zero-dimensional perovskite tetracesium lead hexabromide (No. 167) by optB86b-vdW → formation enthalpy -1.65 eV/atom